Simulation summary

We ran r2SCAN meta-GGA on K2AgAuZrTe4 (C222) and found that its K<sub>0</sub> is 22 GPa.